crystal & symmetry & system & theory & remark & result \\
\hline
InGaZnO4 & P2/m & Mg on Zn's site next to a vacancy of Ga, Ga and Zn ordered in rows, charge -3, atom: O with 1 Ga at 1.86 Å, 1 Mg at 1.96 Å, 1 Zn at 1.96 Å and 1 In at 2.42 Å, 2.0 Å from the defect & r²SCAN & - & ground-state q$_{Bader}$(O) -1.37 e; change in O Bader charge relative to the perfect crystal -0.07 e \\
amorphous SiO$_{2}$ surface with OH at an areal density of 4.1 nm⁻² & - & surface O atom (bonded to Si; accepting an H bond from N, accepting an H bond from O; 0.1 Å below the adsorbate-free surface's top heavy atom) beside reacted NEt3 (turned into C6H16N (with H from the slab, with no bond to the surface)), coverage 0.69 per nm² & r2SCAN on r2SCAN+rVV10 geometries & one small patch, and a learned potential made the glass; the surface is metastable, as it has a lower form; other products may be lower & Bader atomic charge q(O) in the electronic ground state -1.51 e; Bader charge of O with the core hole (hole charge included) -0.84 e \\
TiN(001)/monoclinic ZrO$_{2}$(010)/TiN(001) capacitor with excess oxygen (5.5 atoms/nm²) & - & O atom (bonded to 1 Ti at 1.93 Å and 2 Zr at 2.04 to 2.17 Å; 1.9 Å into the monoclinic ZrO2(010) from the electrode's outer plane) in a stack & r²SCAN & one small model of the interface & net atomic charge of O from Bader analysis of the ground state -1.26 e; core-hole-induced increase in on-site electron occupation for bands within about 1 eV of E$_{F}$ 0.00 \\
amorphous HfO$_{2}$ surface with OH at an areal density of 6.7 nm⁻² & - & surface O atom (bonded to H and 2 Hf, and to Zr of the adsorbate; 2.2 Å below the adsorbate-free surface's top heavy atom) beside intact adsorbed ZrCl4, coverage 0.84 per nm² & r2SCAN on r2SCAN+rVV10 geometries & one small patch, and a learned potential made the glass; a bond of the surface opens & Bader atomic charge q(O) in the electronic ground state -1.33 e; Bader charge of O with the core hole (hole charge included) -0.92 e \\
OH-terminated m-ZrO$_{2}$(-111) (4.5 bridging OH nm⁻²) & - & surface O atom (bonded to 2 H and Zr; donating an H bond to O; 0.5 Å above the adsorbate-free surface's top heavy atom) beside reacted EtCOOH (split into C3H5O2 (on Zr) and H (on O)), coverage 0.75 per nm² & r2SCAN on r2SCAN+rVV10 geometries & other products may be lower & Bader atomic charge q(O) in the electronic ground state -1.35 e; Bader charge of O with the core hole (hole charge included) -0.86 e \\
(111)-oriented bixbyite In$_{2}$O$_{3}$ with a bare surface & - & surface O atom (bonded to In, and to Mo of the adsorbate; 1.0 Å above the adsorbate-free surface's top heavy atom) beside reacted MoO2Cl2 (split into ClMoO2 (on In and O) and Cl (on In)), coverage 0.56 per nm² & r2SCAN on r2SCAN+rVV10 geometries & other products may be lower & Bader atomic charge q(O) in the electronic ground state -0.95 e; Bader charge of O with the core hole (hole charge included) -0.62 e \\
alpha-quartz germania & P3$_{1}$21, #152 & missing Ge atom, charge 0 & r²SCAN & - & QTAIM charge of a single O atom 1.1 Å away from the defect centre -1.19 e; QTAIM charge of a single O atom 1.5 Å away from the defect centre -0.05 e; average Bader charge of 2 O atoms 1.9 Å from the defect center -0.60 e; QTAIM charge of a single Ge atom 2.2 Å away from the defect centre 2.48 e; QTAIM charge of a single Ge atom 2.5 Å away from the defect centre 2.51 e; mean net Bader charge of 2 oxygen atoms located 3.3 Å from the center of the defect (algebraically lower of 2 site types there) -1.27 e \\
clean (110) surface of tungsten & - & O atom (bonded to C; one of 3 alike) of intact adsorbed Mo(CO)6, coverage 0.88 per nm² & r2SCAN on r2SCAN+rVV10 geometries & at best metastable, as a reacted form is lower & Bader atomic charge q(O) in the electronic ground state -1.12 e; range of initial-state O 1s core-level shifts among like atoms (max − min) 0.10 eV \\